amorphous In-Ga-Zn oxide (In:Ga:Zn = 1:3:6), Zn atom (bonded to 4 O; 3.83 Å from the defect) at an O vacancy holding one H (charge +1; as H on metal; the missing O was bonded to 2 Ga and 1 Zn; nearest metals Ga at 1.8 Å, Ga at 1.8 Å, Zn at 2.6 Å, Zn at 3.2 Å and Ga at 3.4 Å) by r²SCAN (remark: not checked against measurements; a learned potential made the glass; without the cell's charged background, about 0.2 eV higher per unit of positive charge; with the core hole its sign may differ) => Zn 1s binding energy shift without final-state effects, relative to the Zn average in the defect-free film -0.29 eV, initial-state Zn 1s core-level binding energy shift relative to the same atom in the defect-free structure 0.00 eV